Calculations on CaFeIn3O4 in Cm with r²SCAN yield a ΔE_f of -1.69 eV/atom. Calculations on Fe3(PO4)(OH)6·3H2O in R3m with r2SCAN+U+rVV10 yield a density of 2.77 g/cm3 and a formation energy with respect to competing phases of 31 meV atom⁻¹. Calculations on Bi2 Co1 Cu1 O6 in P2_1/m with HSE06+D3 yield a net magnetization of 0.00 μ_B/atom. With r2SCAN+rVV10, we obtain for Bi1 O6 Y3 in R-3 an average volume per atom of 15.4 Å^3/atom. With r2SCAN+U, we obtain for Ca1 Mo1 O3 in Pnma a ΔE_f of -2.63 eV/atom. In experiments on it, the formation enthalpy is -299.4 kcal/mol (298 K). Calculations on Cs33Ti9O34 in R3 with r2SCAN+U yield a density of 4.24 g/cm3 and a formation energy with respect to competing phases of 125 meV atom⁻¹. With r²SCAN, we obtain for B2 Co5 Si1 in I4/mcm a bulk modulus of 247 GPa. Calculations on the (001) surface of TaMnAl in Cmcm with r²SCAN yield a surface energy per unit area of 2.47 J m⁻².